First-principles data

We ran TM on K2AgAuS2(010) (C2/m) (6.3 Å film) and found that its ionization potential is 4.77 eV.
We ran r²SCAN on Hf substituting for Ti (3-fold site) in Ti2W2C3 (R3m) (1 in 8) and found that its density of states within about 0.4 eV of the Fermi level is 0.404 states/eV per atom.
When Co4Pt5Ni4 (I4/m) is calculated with EAM (force field), the shear modulus (Hill average) is 54.92 GPa, the Young's modulus (Hill average) is 151.0 GPa, the elastic constant C11 is 246.7 GPa, the elastic constant C12 is 169.3 GPa, the elastic constant C13 is 183.1 GPa and the elastic constant C33 is 248.6 GPa.
When an atomically thin sheet of Mo2S3Se (Pmc2_1) (3 layers) is calculated with rVV10 (remark: doubtful), the electron affinity is 5.35 eV.
When a sheet of Ga2Se5 (C2/m) (1 layer) is calculated with rev-vdW-DF2, the ionization potential is 5.55 eV.
We ran MS0 on an O_i[0] center in KMo6S8 (R-3) (30-atom cell, from the pure elements) (remark: doubtful: it includes the strain energy of another functional's geometry) and found that its formation energy is -0.72 eV.
When YPt2Al(11-20) (R-3m) (6.5 Å film) is calculated with HSEsol, the density of states within about 0.2 eV of the Fermi level is 0.411 states/eV per atom.
We ran r²SCAN+D3(BJ) on Zr2Te (C2/m) and found that its volume is 24.7 Å³ per atom.
We ran DFT-LDA on Se substituting for P in SrAu2P (I-4m2) (1 in 9) and found that its density of states within about 0.4 eV of the Fermi level is 0.341 states/eV per atom.
When an Au_Ag center in Ag3TaSSe3 (R3m) (1 in 12) is calculated with r²SCAN+rVV10, the theoretical widest gap near the Fermi level is 1.620 eV and the theoretical gap between filled and empty levels is 1.620 eV.
When Sc2IrO6 (P42/mnm) is calculated with HSEsol+SOC, the density of states within about 0.4 eV of the Fermi level is 0.288 states/eV per atom.
When K3CrH6(110) (Fm-3m) (11.9 Å film) is calculated with r²SCAN, the largest spin moment on one atom is 2.331 μB.
We ran PBEsol+SOC on a (001) slab of CoNi2Al2 (about 7 Å thick (on the ordered crystal's own axes), with Ag for the outermost Ni) and found that its net magnetic moment is 0.06 μB per atom.
When AlFeNi2C (P4/mmm) is calculated with PBEsol+DMFT, the theoretical band gap is 0.00 eV.
We ran GGA-PBEsol on BeHg3Te3S (Pm) and found that its theoretical band gap is 0.00 eV.
When MgAg2SnTe4 (I-4) is calculated with r²SCAN, the lattice constant a is 6.493 Å and the lattice constant c is 12.77 Å.
We ran r²SCAN+rVV10 on the (10-10) surface of Zr3PtNi2Zn3 (P-62m) (6.0 Å film) and found that its theoretical band gap is 0.00 eV.
When an atomically thin sheet of Mg3H4Si2O9 (P31m) (1 layer) is calculated with vdW-DF3-opt1 (remark: doubtful), the ionization potential is 4.59 eV.
We ran DFT-LDA on NbAl8 (R3m) (far pair) and found that its density of states within about 0.4 eV of the Fermi level is 0.448 states/eV per atom.
When a Zn_Mg center (4-fold site) in Mg2Ge (magnesium germanide) (P31m) (1 in 18) is calculated with DFT-LDA, the density of states within about 0.4 eV of the Fermi level is 0.240 states/eV per atom.
We ran GGA-PBEsol on MgAu2Sn (Fm-3m) and found that its volume is 19.0 Å³ per atom.
We ran PET-OMat-S (machine-learned potential) on FeCo4Ga5 (P4/mmm) (remark: without LO-TO splitting) and found that its highest zone-center phonon frequency is 259 cm⁻¹.
We ran r²SCAN on a (110) film of Fe4CoAl (about 8 Å thick, with In for the outermost Al) and found that its work function is 4.57 eV.
When MgSc5Ir4(110) (P4/mmm) (6.6 Å film) is calculated with HSE (remark: doubtful: it includes the strain energy of another functional's geometry), the surface energy is 1.75 J/m².
We ran r²SCAN on SrCa4Bi2O2 (Pmm2) and found that its mean electron effective mass is 0.20 electron masses.
When a V_Na[0] center in Na2Pd3O4 (Immm) (36-atom cell) is calculated with WC (remark: doubtful), the theoretical widest gap near the Fermi level is 0.453 eV.
When Ag8Al3Ga3 (Pm) is calculated with BEEF-vdW, the theoretical band gap is 0.00 eV.
When Ag5Cu (P-3m1) is calculated with GGA-PBEsol, the lowest optical phonon at the zone centre (negative if imaginary) is 40.57 cm⁻¹.
When B substituting for C (site 1 of 2) in V8Ga2C3N3 (P-3m1) (11.1% B) is calculated with HSE, the density of states within about 0.4 eV of the Fermi level is 0.412 states/eV per atom.
When Au2SnBi(100) (Pmmn) (8.8 Å film) is calculated with v2-sregTM (remark: doubtful), the density of states within about 0.2 eV of the Fermi level is 0.462 states/eV per atom.
When a Nb_Cr center in Cr2Ag2SbS6 (C2/m) (1 in 6) is calculated with r²SCAN, the lattice constant a is 6.403 Å, the lattice constant b is 10.90 Å, the lattice constant c is 7.567 Å, the mean distance from the doped site to its 6 nearest neighbours is 2.487 Å and the change in volume per atom is 2.105 %.
We ran PET-OMat-S (machine-learned potential) on BaYZn2Ge2 (P-3m1) and found that its elastic constant C44 is 35.44 GPa, its Poisson's ratio (Hill average) is 0.214, its longitudinal speed of sound in a polycrystal is 4.234 km/s, its transverse speed of sound in a polycrystal is 2.554 km/s and its elastic Debye temperature is 290.9 K.